Calculated properties

At the r2SCAN+rVV10 level, Hf(OEt)4 adsorbed on α-cristobalite SiO2(101) with 2.4 OSiMe3 and 2.4 OH per nm² (coverage 0.61 per nm², intact) (remark: one of several forms of this termination) shows a substrate deformation energy E_def,sub of 0.29 eV, an adsorbate distortion energy of 0.10 eV, an interaction energy of the deformed adsorbate and surface of -1.45 eV and an Ec^nl contribution to E_ads of -0.83 eV.
At the r2SCAN level, an O atom (bonded to 2 Ga and 1 Zn; 3.30 Å from the defect) at interstitial H (charge -1; as H on metal; nearest metals Zn at 1.6 Å, In at 2.1 Å, Zn at 2.8 Å, In at 3.0 Å and Ga at 3.3 Å) in amorphous InGaZnO4 (remark: not checked against measurements; a learned potential made the glass; usually not the lowest form at this charge; without the cell's charged background, about 0.2 eV higher per unit of positive charge; with the core hole its sign may differ) shows an O 1s binding energy shift in the initial-state approximation, relative to the O mean in the pristine film of -0.24 eV and an initial-state O 1s core-level binding energy shift relative to the same atom in the defect-free structure of 0.00 eV.
According to r2SCAN with semicore states, an In atom (bonded to 6 O at 2.14 to 2.26 Å) in amorphous In-Ga-Zn-O (In:Ga:Zn = 1:3:2) (quenched structure 2, no defects) (remark: such values missed their lab check, which had only other elements; a learned potential made the glass) has a ¹¹⁵In C_Q of 137 MHz.
At the r2SCAN+rVV10 level, Ru3 cluster adsorbed on the bare TiN(111) surface with Ti termination (most stable cluster geometry obtained, surface reaction not included) (remark: this method missed its lab check; the program warned about an electronic state; the slab's magnetism may be an artefact) shows an energy gain per atom on clustering of isolated adatoms (positive if clustering is favourable) of 0.06 eV and an energy to remove one atom from the cluster as an isolated adatom of 0.15 eV.
At the scalar-relativistic LDA level, a free pair of neutral arsenic and palladium atoms (lowest state found, impact parameter b = 0, vs. Ecm) (remark: not checked against measurements) shows a closest-approach distance at 1 eV of 1.716 Å, a closest-approach distance at 3 eV of 1.655 Å, a closest-approach distance at 10 eV of 1.520 Å, a closest-approach distance at 30 eV of 1.337 Å, a closest-approach distance at 100 eV of 1.103 Å and a closest-approach distance at 300 eV of 0.877 Å.
At the B2GP-PLYP-D3(BJ)//ωB97X-D3(BJ) level, the gas-phase electron-impact dissociative ionization e + CrOCl2 → CrCl2⁺ + O + 2e (remark: not checked against measurements; spin-contaminated) shows a reaction threshold energy from thermochemistry at 0 K of 14.45 eV.
At the LAK level, hydrogen interstitial in an ruthenium(0001)/amorphous Al2O3/ruthenium(0001) stack (in the electrode, 3.1 Å from interface 1, 10.5×10¹³ cm⁻²) (remark: one site in one model) shows a net atomic charge of H from Bader analysis of -0.32 e.
At the r2SCAN level, the threading dislocation of pure edge character (Burgers vector a) in AlN in P6_3mc, hexagonal (1/3⟨11-20⟩(1-100) slip system, dislocation line along [0001], lowest-energy core configuration found, dipole supercell with cores 16 Å apart) (remark: the same calculation in HSE06 missed its lab check) shows an energy of the highest occupied state above the bulk valence band maximum, taken over both cores, for a bulk band gap of 4.91 eV of 0.56 eV and a lowest unoccupied state above the bulk valence band maximum, over both dislocation cores, for a bulk band gap of 4.91 eV of 3.81 eV.
At the RPBE ΔSCF on r2SCAN+rVV10 geometries level, an I atom (bonded to 3 Ru of the surface) of reacted TiI4 (split into I3Ti (on Ru) and I (on Ru)) on clean Ru(0001) (adsorbed at an areal density of 0.99/nm²) (remark: its lab check passed, but had no case like this; other products may be lower) shows an I 3d5/2 core-level binding energy relative to EF (calibrated against one experimental peak) of 620.07 eV.
According to binary-encounter-Bethe (BEB) theory on Hartree-Fock orbitals with an ωB97M-V threshold, gaseous W(NH2) (name: amidotungsten) (remark: not checked against measurements; Hartree-Fock's electronic state may differ from DFT's; a ground state's spin is unsure) has an electron-impact TICS at 50 eV of 8.51 Å², an electron-impact TICS at 70 eV of 8.55 Å², an electron-impact TICS at 100 eV of 8.07 Å², an electron-impact TICS at 200 eV of 6.23 Å², an electron-impact TICS at 500 eV of 3.62 Å² and an electron-impact TICS at 1000 eV of 2.19 Å².
At the LDA level, hexagonal wurtzite AlN with a cation-site Mg fraction of 8.33% and an anion-site O fraction of 8.33% (fully relaxed, single Al44Mg4N44O4 SQS) (remark: not checked against measurements) shows an a lattice parameter of 3.104 Å and a c lattice parameter of 4.951 Å.
According to LAK on r2SCAN geometries, an In atom (bonded to 4 O and 1 H; to 5 O without the defect; 2.08 Å from the defect) at an O vacancy holding one H (charge -1; as H on metal; the missing O was bonded to 3 In; nearest metals In at 2.1 Å, In at 2.1 Å, In at 3.1 Å, In at 3.6 Å and Ga at 3.7 Å) in amorphous In-Ga-Zn-O (In:Ga:Zn = 10:1:1) (remark: such values missed their lab check, which had only other elements; a learned potential made the glass; it may ionize in a larger cell; metals trap two of the electrons, and in HSE06 such forms are almost never as stable as charge +1; includes a lasting rearrangement of the glass) has a ¹¹⁵In C_Q of -251 MHz.
According to HSE06 on r2SCAN geometries, a Ga atom (bonded to 4 O at 1.84 to 1.86 Å) in amorphous In-Ga-Zn-O (In:Ga:Zn = 2:2:1) (quenched structure 5, no defects) (remark: such values missed their lab check; a learned potential made the glass) has a ⁷¹Ga QCC (C_Q) of -7.2 MHz.
At the B3LYP-D4/C-PCM with 12 explicit outer waters level, the aqueous [Co(CHO2)(H2O)5]⁺ ion (octahedral, quartet, ligand bound by 1 carboxyl O; ligand, in any protonation state: formate) shows an average distance from cobalt to the coordinated carboxyl oxygen of 2.126 Å, a ⟨r(Co–OH2)⟩ of 2.145 Å, a H-bond count with outer waters (solute as donor) of 9 and a hydrogen-bond number NHB (donor: outer waters, acceptor: solute) of 6.
At the HSE06 level, a carbon dopant on a sulfur site in greenockite (CdS) (using elemental reference phases for the atomic chemical potentials) (remark: not checked against measurements) shows a formation energy in the -2 charge state with the Fermi level at the valence band maximum of 9.97 eV.
According to scalar-relativistic LDA, a free pair of neutral fluorine and gold atoms (ΔE = E_pair − ΣE_atom, lowest electronic state identified) (remark: not checked against measurements) has a two-body interaction energy at 1.2 Å separation of 21.47 eV, a two-body interaction energy at 1.3 Å separation of 10.27 eV, a two-body interaction energy at 1.4 Å separation of 3.570 eV, a two-body interaction energy at 1.5 Å separation of -0.322 eV, a two-body interaction energy at 1.6 Å separation of -2.482 eV and a two-body interaction energy at 1.8 Å separation of -4.069 eV.
At the scalar-relativistic r2SCAN level, an isolated pair of neutral Mg and Ti atoms (lowest electronic state found) shows an E(HOMO) at a distance of 0.15 Å of -4.23 eV, an E(HOMO) at a distance of 0.2 Å of -3.83 eV, an E(HOMO) at a distance of 0.25 Å of -3.59 eV, an E(HOMO) at a distance of 0.3 Å of -3.22 eV, an E(HOMO) at a distance of 0.35 Å of -2.78 eV and an E(HOMO) at a distance of 0.4 Å of -5.46 eV.
According to r2SCAN, an O atom (bonded to 1 In and 2 Ga; 3.42 Å from the defect) (the higher in coupling of 2 such) at interstitial H (charge +1; as a hydroxyl; nearest metals In at 2.6 Å, In at 2.7 Å, In at 2.7 Å, In at 3.0 Å and Ga at 3.0 Å) in In-Ga-O in the amorphous phase (In:Ga at. ratio 1:1) (remark: such values missed their lab check; a learned potential made the glass; includes a lasting rearrangement of the glass) has a C_Q(¹⁷O) of 6.57 MHz and an electric-field-gradient (EFG) asymmetry η of 0.16.
According to r2SCAN on HSE06 geometries, a vacancy of O in theta-Al2O3 in C2/m (charge -1, spin 1/2, on the O site with 3 Al at a mean 1.79 Å, about Cs symmetry, nucleus: O with 3 Al at 1.75 to 1.90 Å, 1.9 Å from the atom with the most spin, mean of 2 alike) has a nuclear quadrupole coupling constant of ¹⁷O of 2.56 MHz and a ∫(ρ↑ − ρ↓) dV over the atom's Voronoi cell of 0.029 electrons.
At the r2SCAN+rVV10 level, a free-standing (112) film of 6 cation layers cut from anatase (I41/amd) TiO2 (with 3 HF taken up on each face per 29 Å² cell) (remark: the same calculation in HSE06 missed its lab check; some molecules are loosely bound and turn easily; sensitive to the arrangement of H; the k-mesh can miss a band edge) shows an ionisation energy I from bulk Ev (mean of top and bottom faces) of 8.09 eV.
According to HSE06-D3//r2SCAN+rVV10, NH3 on hydroxylated β-Ga2O3(010) (5.8 terminal and 5.8 bridging OH per nm²) (not dissociated, surface concentration 0.73E14 cm-2) (remark: not checked against measurements) has an adsorption energy E_ads (negative = exothermic) of -1.09 eV.
According to r2SCAN, Zr5Sn3N in P6_3/mcm, hexagonal (DFT-r2SCAN optimised crystal structure) has an areal ballistic conductance for transport normal to the (0001) plane of 0.354 ×10¹⁵ S/m², an areal ballistic conductance for transport normal to the (10-10) plane of 0.241 ×10¹⁵ S/m², an areal ballistic conductance for transport normal to the (11-20) plane of 0.244 ×10¹⁵ S/m² and an areal ballistic conductance for transport normal to the (10-11) plane of 0.328 ×10¹⁵ S/m².
According to HISS, substitutional N at the O site in a-InGaZnO with In:Ga:Zn = 1:4:1 (O site, originally CN = 3 with r(O–Ga) = 1.80, 1.81, 2.03 Å) (remark: a learned potential made the glass; not checked against measurements, and a related check on crystals missed; a single hole may be bound too weakly; one site in one model) has an acceptor level (-/0) below Ec of 0.84 eV and an acceptor level (-/0) above Ev of 2.91 eV.
According to r2SCAN, an O atom (bonded to 1 In, 2 Ga and 1 Zn; 3.79 Å from the defect) at interstitial H (charge -1; as a hydroxyl; nearest metals In at 2.6 Å, In at 2.6 Å, Ga at 2.7 Å, Zn at 2.8 Å and In at 3.1 Å) in amorphous In-Ga-Zn-O (In:Ga:Zn = 3:1:2) (remark: such values missed their lab check; a learned potential made the glass; it may ionize in a larger cell; metals trap two of the electrons, and in HSE06 such forms are almost never as stable as charge +1) has a C_Q(¹⁷O) of -3.74 MHz and an electric-field-gradient (EFG) asymmetry η of 0.30.
According to RPBE on rescaled rev-vdW-DF2 geometries, one aluminum atom incorporated in delta-phase Ni2Si at the silicon lattice site 3.1 Å below the (100) surface terminated by nickel (crystal axes b, a, c in order of increasing length) (remark: the same calculation in rev-vdW-DF2 missed its lab check on pure metals) has a segregation energy relative to the equivalent site 3.5 Å below the surface (negative if this site is favored) of 0.08 eV.
According to HSE06 on r2SCAN geometries, an O atom (bonded to 3 In; to 3 In and 1 Ga without the defect; 2.91 Å from the defect) at an O vacancy (charge +2; the missing O was bonded to 3 In and 1 Zn; nearest metals In at 2.3 Å, In at 2.4 Å, In at 2.4 Å, Zn at 2.7 Å and Ga at 3.6 Å) in amorphous In-Ga-Zn-O (In:Ga:Zn = 4:1:1) (remark: such values missed their lab check; a learned potential made the glass; includes a lasting rearrangement of the glass) has a C_Q(¹⁷O) of 5.14 MHz.
At the PBEsol on r2SCAN geometries level, the (112) antiphase boundary in CoAl in Pm-3m, cubic (displacement vector 1/2[11-1], after lateral displacement from the ideal structure) (remark: the same calculation in r2SCAN missed its lab check) shows a fault energy per unit area of 1343 mJ/m².
According to r2SCAN, an O atom (bonded to 2 In, 1 Ga and 1 Zn; 3.79 Å from the defect) at an O vacancy holding one H (charge +1; as H on metal; the missing O was bonded to 3 In; nearest metals In at 2.1 Å, In at 2.1 Å, In at 2.1 Å, Ga at 3.5 Å and In at 3.8 Å) in amorphous In-Ga-Zn-O (In:Ga:Zn = 3:1:1) (remark: not checked against measurements; a learned potential made the glass; without the cell's charged background, about 0.2 eV higher per unit of positive charge; with the core hole its sign may differ) has an O 1s binding energy shift in the initial-state approximation, relative to the O mean in the pristine film of -0.34 eV and an initial-state O 1s core-level binding energy shift relative to the same atom in the defect-free structure of -0.37 eV.
According to HSE06, a Si dangling bond (backed by three Si, a model of the Pb1 centre) with added O near the interface of Si4O5N2 on (001) silicon (1.1 Å deep in Si, measured from interface 2) (remark: one site in one model; the site was built around H, so may be tight; a lower structure may be missing; the passivant also bonds to other atoms; not checked against measurements) has an Eb(O) at constant q = -1 (vs. free O atom, Eb > 0 means bound) of 5.82 eV, an Eb vs. free O atom (EF at Si midgap, positive if bound) of 5.26 eV and a binding energy relative to an isolated O atom with the Fermi level at the Si conduction band minimum (positive = bound) of 5.82 eV.
According to r2SCAN+rVV10, the reaction NH3(g) → NH2* + H* (dissociative adsorption) at the two atoms of one dimer (bare Si and bare Si) on otherwise chlorine-covered, 2×1-reconstructed (001) surface of silicon (A_cell = 2.36 nm²) (remark: not checked against measurements) has a reactant Ead (negative for exothermic adsorption) of -1.97 eV and a product energy relative to the isolated reactants of -2.65 eV.
At the PBEsol on r2SCAN+rVV10 geometries level, a free-standing HfO2 slab (parent phase: monoclinic P21/c, orientation: (110), cation layers: 8) (after adsorption of 1 H2O per 38 Å² on each of the two surfaces) (remark: not checked against measurements) shows an E − E_ref (ref.: bulk monoclinic P21/c with isolated H2O at 0 K) of 214.1 meV per cation.
According to LAK on r2SCAN geometries, an O atom (bonded to 3 In; to 4 In without the defect; 1.98 Å from the defect) at an O vacancy (charge 0; the missing O was bonded to 4 In; nearest metals In at 1.8 Å, In at 2.2 Å, In at 2.9 Å, In at 3.0 Å and In at 3.1 Å) in amorphous In2O3 (remark: such values missed their lab check; a learned potential made the glass; it may ionize in a larger cell; includes a lasting rearrangement of the glass) has a C_Q(¹⁷O) of -3.34 MHz.